According to PBEsol+DMFT, the (100) facet of La5NiTe2 (Pbam) (8.1 Å film) has a highest long-lived on-site d-electron moment in the paramagnetic (PM) phase of 0.082 μB, a max. instantaneous d moment of 1.057 μB and a ratio of the quasiparticle effective mass to the band mass of 1.031.
At the PBEsol+DMFT level, chlorine on the carbon site (Cl_C) (site 3 of 3) in Ta4Nb2C5 (C2/m) (20% Cl) shows a highest long-lived on-site d-electron moment in the paramagnetic (PM) phase of 0.104 μB and a max. instantaneous d moment of 1.685 μB.